First-principles data

Calculations on BaCu2As2 (space group I4/mmm, no. 139) (r2SCAN lattice parameters and atomic positions) with HSE06 yield a Sharvin conductance per unit area through the (001) plane of 0.314 ×10¹⁵ S/m², a Sharvin conductance per unit area through the (100) plane of 0.513 ×10¹⁵ S/m², a Sharvin conductance per unit area through the (110) plane of 0.501 ×10¹⁵ S/m², a Sharvin conductance per unit area through the (101) plane of 0.495 ×10¹⁵ S/m² and a Sharvin conductance per unit area through the (111) plane of 0.497 ×10¹⁵ S/m².